Computed values

HSE06 on r²SCAN geometries gives Ga-doped 3C-SiC (F-43m) with 3.12% of the C sites substituted (1.5×10²¹ cm⁻³) (regularly spaced neutral dopants, constrained to the pristine r2SCAN cell, no SO coupling) (remark: not checked against measurements; the valence band edge is ill-defined) a calculated mean energy of the second-lowest majority-spin Ga p level in the gap (above the valence band edge) of 0.950 eV, a calculated bottom of the second-lowest majority-spin Ga p level in the gap (above the valence band edge) of 0.950 eV, a calculated top of the second-lowest majority-spin Ga p level in the gap (above the valence band edge) of 0.950 eV, a filling of the second-lowest majority-spin Ga p level in the gap of 100 % and a share on Ga of the second-lowest majority-spin Ga p level in the gap of 28 %.